{"compound": "HfZrO4", "space_group": "Pc", "system": "Al on Hf's site next to W on Hf's site, polar orthorhombic phase, Hf and Zr in alternate (001) planes, charge -2, spin 3/2, about C1 symmetry, nucleus: Zr with 7 O at 2.04 to 2.24 Å, 3.39 Å from the atom with the most spin", "method": "DD-PBE0 on HSE06 geometries", "∫(ρ↑ − ρ↓) dV over the atom's Voronoi cell [electrons]": 0.009}
{"compound": "o-hafnium oxide", "space_group": "Pca21", "system": "defect pair of Hf-site Sc and Hf-site Ta (Sc_Hf–Ta_Hf), charge +1, spin 1/2, about C1 symmetry, nucleus: Sc with 7 O at 2.10 to 2.30 Å, part of the defect, 2.15 Å from the atom with the most spin", "method": "r²SCAN on HSE06 geometries", "remark": "the electron may be partly the host's own", "∫(ρ↑ − ρ↓) dV over the atom's Voronoi cell [electrons]": -0.013}
{"compound": "β-Ga2O3", "space_group": "C2/m", "system": "Si on Ga's site next to Ti on Ga's site, charge +1, spin 1/2, on the Ga site with 4 O at a mean 1.84 Å and the Ga site with 6 O at a mean 2.00 Å, about Cs symmetry, nucleus: Si with 4 O at 1.64 to 1.65 Å, part of the defect, 3.31 Å from the atom with the most spin", "method": "PBEsol on HSE06 geometries", "∫(ρ↑ − ρ↓) dV over the atom's Voronoi cell [electrons]": 0.001}
{"compound": "wurtzite aluminum nitride", "system": "Al-site Mo (Mo_Al), charge -1, spin 2, about C1 symmetry, nucleus: Mo with 4 N at 2.11 to 2.18 Å, part of the defect and with the most spin", "method": "r²SCAN on HSE06 geometries", "∫(ρ↑ − ρ↓) dV over the atom's Voronoi cell [electrons]": 2.810}
{"compound": "monoclinic zirconia", "system": "defect pair of Zr-site Ga and an O vacancy defect (Ga_Zr–v_O), charge +2, spin 1/2, on the O site with 3 Zr at a mean 2.09 Å, about C1 symmetry, nucleus: Ga with 5 O at 1.92 to 2.03 Å, part of the defect, 1.97 Å from the atom with the most spin", "method": "r²SCAN on HSE06 geometries", "∫(ρ↑ − ρ↓) dV over the atom's Voronoi cell [electrons]": -0.010}
{"compound": "zinc-blende silicon carbide", "system": "Si-site Fe (Fe_Si), 3C polytype, charge +1, spin 1/2, about D2d symmetry, nucleus: Si with 4 C at 1.88 to 1.91 Å, 3.1 Å from the atom with the most spin, mean of 8 alike", "method": "HSE06", "remark": "the ground state is unsure; may be spin-contaminated", "∫(ρ↑ − ρ↓) dV over the atom's Voronoi cell [electrons]": 0.002, "s-projected spin magnetization within the atom's PAW sphere [electrons]": 0.001, "net p-electron spin within the atom's projector augmented-wave sphere [electrons]": 0.002, "d contribution to the site's PAW-sphere spin magnetisation [electrons]": -0.002}
{"compound": "zircon-type ZrSiO4", "system": "defect pair of O-site F and an O vacancy defect (F_O–v_O), charge 0, spin 1/2, about Cs symmetry, nucleus: Si with 2 O at 1.68 Å, with the most spin", "method": "PBEsol on HSE06 geometries", "remark": "this charge is never the stable one", "∫(ρ↑ − ρ↓) dV over the atom's Voronoi cell [electrons]": 0.323}
{"compound": "sapphire (alumina)", "system": "Rh interstitial (Rh_i), charge +2, spin 1/2, about Ci symmetry, nucleus: Rh with 6 O at 2.01 to 2.16 Å and 2 Al at 2.27 to 2.28 Å, part of the defect and with the most spin", "method": "HSE06", "∫(ρ↑ − ρ↓) dV over the atom's Voronoi cell [electrons]": 0.711, "s-projected spin magnetization within the atom's PAW sphere [electrons]": 0.003, "net p-electron spin within the atom's projector augmented-wave sphere [electrons]": -0.004, "d contribution to the site's PAW-sphere spin magnetisation [electrons]": 0.716}
{"compound": "diamond-cubic Ge", "space_group": "Fd-3m", "system": "Hg on Ge's site, at the measured lattice, charge 0, spin 1, about C3v symmetry, nucleus: Ge with 4 Ge at 2.44 to 2.46 Å, 4.01 Å from the atom with the most spin, mean of 6 alike", "method": "r²SCAN on HSE06 geometries", "remark": "the ground state is unsure; probably depends on the cell's size; sensitive to the k-mesh", "∫(ρ↑ − ρ↓) dV over the atom's Voronoi cell [electrons]": 0.033}
{"compound": "rutile titanium dioxide", "space_group": "P42/mnm", "system": "defect pair of Ti-site Al and Ti-site Mg (Al_Ti–Mg_Ti), charge 0, spin 1/2, about C1 symmetry, nucleus: O with 1 O at 1.33 Å, 1 Al at 1.94 Å, 1 Mg at 2.29 Å and 1 Ti at 2.63 Å, 1.33 Å from the atom with the most spin", "method": "r²SCAN on HSE06 geometries", "remark": "a lower, rearranged state exists", "∫(ρ↑ − ρ↓) dV over the atom's Voronoi cell [electrons]": 0.402}
{"compound": "ZB gallium arsenide", "system": "Ga-site Os (Os_Ga), charge 0, spin 1/2, about C3v symmetry, nucleus: Os with 4 As at 2.38 to 2.40 Å, part of the defect and with the most spin", "method": "DD-PBE0 on HSE06 geometries", "remark": "sensitive to the k-mesh", "∫(ρ↑ − ρ↓) dV over the atom's Voronoi cell [electrons]": 0.468}
{"compound": "cubic Y2O3", "space_group": "Ia-3", "system": "Mn on Y's site, charge -1, spin 5/2, on the Y site with 6 O at a mean 2.28 Å, about S6 symmetry, nucleus: Mn with 6 O at 2.30 Å, part of the defect and with the most spin", "method": "PBEsol on HSE06 geometries", "∫(ρ↑ − ρ↓) dV over the atom's Voronoi cell [electrons]": 4.592}
{"compound": "wurtzite gallium nitride", "system": "defect pair of Ga-site Ca and Ga-site Si (Ca_Ga–Si_Ga), charge +1, spin 1/2, about C1 symmetry, nucleus: Si with 4 N at 1.73 to 1.80 Å, part of the defect, 5.36 Å from the atom with the most spin", "method": "PBEsol on HSE06 geometries", "∫(ρ↑ − ρ↓) dV over the atom's Voronoi cell [electrons]": 0.000}
{"compound": "diamond cubic silicon", "system": "defect pair of a substitutional Se impurity and a F interstitial (Se_Si–F_i), charge 0, spin 1/2, about Cs symmetry, nucleus: F with 1 Si at 1.62 Å, part of the defect, 3.13 Å from the atom with the most spin", "method": "r²SCAN on HSE06 geometries", "remark": "probably depends on the cell's size; sensitive to the k-mesh", "∫(ρ↑ − ρ↓) dV over the atom's Voronoi cell [electrons]": 0.016}
{"compound": "rutile SnO2", "space_group": "P42/mnm", "system": "Cd on Sn's site, charge 0, spin 1, about D2h symmetry, nucleus: Cd with 6 O at 2.12 to 2.15 Å, part of the defect, 2.15 Å from the atom with the most spin", "method": "r²SCAN on HSE06 geometries", "∫(ρ↑ − ρ↓) dV over the atom's Voronoi cell [electrons]": 0.246}
{"compound": "A-type lanthanum oxide", "system": "defect pair of La-site Hf and a La vacancy defect (Hf_La–v_La), charge -3, spin 1/2, about C1 symmetry, nucleus: Hf with 5 O at 1.99 to 2.13 Å, part of the defect, 4.05 Å from the atom with the most spin", "method": "PBEsol on HSE06 geometries", "remark": "not fully relaxed; probably depends on the cell's size", "∫(ρ↑ − ρ↓) dV over the atom's Voronoi cell [electrons]": 0.014}
{"compound": "quartz-type germanium dioxide", "system": "defect pair of Ge-site Al and Ge-site P (Al_Ge–P_Ge), charge +1, spin 1/2, about C1 symmetry, nucleus: P with 4 O at 1.52 to 1.55 Å, part of the defect, 4.12 Å from the atom with the most spin", "method": "HSE06", "remark": "HSE06, which gave the structure, may spread the hole too far", "∫(ρ↑ − ρ↓) dV over the atom's Voronoi cell [electrons]": 0.000}
{"compound": "α-quartz silica", "space_group": "P3221", "system": "defect pair of Si-site Al and Si-site Sn (Al_Si–Sn_Si), charge 0, spin 1/2, about C1 symmetry, nucleus: Si with 4 O at 1.61 to 1.62 Å, 3.68 Å from the atom with the most spin", "method": "PBEsol on HSE06 geometries", "remark": "HSE06, which gave the structure, may spread the hole too far", "∫(ρ↑ − ρ↓) dV over the atom's Voronoi cell [electrons]": -0.001}
{"compound": "zinc-blende SiGe", "system": "defect pair of Si-site Ga and a Si vacancy defect (Ga_Si–v_Si), an ordered alloy, charge 0, spin 1/2, about C1 symmetry, nucleus: Ge with 3 Si at 2.40 to 2.41 Å, with the most spin", "method": "r²SCAN on HSE06 geometries", "∫(ρ↑ − ρ↓) dV over the atom's Voronoi cell [electrons]": 0.380}
{"compound": "wurtzite zinc oxide", "space_group": "P63mc", "system": "defect pair of Zn-site Cu and O-site S (Cu_Zn–S_O), charge +2, spin 1/2, about C1 symmetry, nucleus: Zn with 4 O at 1.91 to 2.03 Å and 1 Cu at 2.59 Å, 2.59 Å from the atom with the most spin", "method": "PBEsol on HSE06 geometries", "∫(ρ↑ − ρ↓) dV over the atom's Voronoi cell [electrons]": 0.011}
{"compound": "bixbyite indium oxide", "space_group": "Ia-3", "system": "defect pair of In-site Hf and In-site Zn (Hf_In–Zn_In), charge +1, spin 1/2, on the In site with 6 O at a mean 2.19 Å and the In site with 6 O at a mean 2.19 Å, about C1 symmetry, nucleus: Hf with 6 O at 2.04 to 2.20 Å, part of the defect, 5.07 Å from the atom with the most spin", "method": "DD-PBE0 on HSE06 geometries", "remark": "a lower, rearranged state exists", "∫(ρ↑ − ρ↓) dV over the atom's Voronoi cell [electrons]": 0.000}
{"compound": "β-silicon nitride", "system": "Si-site Pd (Pd_Si), charge 0, spin 1, about C1 symmetry, nucleus: Pd with 4 N at 1.88 to 2.05 Å, part of the defect and with the most spin", "method": "HSE06", "remark": "the ground state is unsure", "∫(ρ↑ − ρ↓) dV over the atom's Voronoi cell [electrons]": 0.828, "s-projected spin magnetization within the atom's PAW sphere [electrons]": -0.004, "net p-electron spin within the atom's projector augmented-wave sphere [electrons]": 0.043, "d contribution to the site's PAW-sphere spin magnetisation [electrons]": 0.731, "atomic f spin population ρ_f (PAW sphere) [electrons]": 0.002}
{"compound": "HfSiO4", "space_group": "I41/amd", "system": "Al on Si's site next to Y on Hf's site, charge -1, spin 1/2, about Cs symmetry, nucleus: Al with 4 O at 1.70 to 1.79 Å, part of the defect, 1.79 Å from the atom with the most spin", "method": "PBEsol on HSE06 geometries", "∫(ρ↑ − ρ↓) dV over the atom's Voronoi cell [electrons]": -0.006}
{"compound": "zinc-blende boron nitride", "system": "defect pair of N-site C and B-site Si (C_N–Si_B), charge +1, spin 1/2, about C3v symmetry, nucleus: C with 3 B at 1.56 to 1.57 Å and 1 Si at 1.74 Å, part of the defect and with the most spin", "method": "r²SCAN on HSE06 geometries", "remark": "probably depends on the cell's size", "∫(ρ↑ − ρ↓) dV over the atom's Voronoi cell [electrons]": 0.181}
{"compound": "zinc-blende indium phosphide", "system": "defect pair of P-site N and a P vacancy defect (N_P–v_P), charge 0, spin 1/2, about C1 symmetry, nucleus: In with 3 P at 2.58 to 2.66 Å and 1 In at 3.24 Å, 4.24 Å from the atom with the most spin", "method": "r²SCAN on HSE06 geometries", "remark": "this charge is never the stable one", "∫(ρ↑ − ρ↓) dV over the atom's Voronoi cell [electrons]": 0.078}